Al2B4PAs5 in Cm, neutral As vacancy (site 4 of 5), 36-atom cell by LDA -> theoretical HOMO-LUMO gap 0.000 eV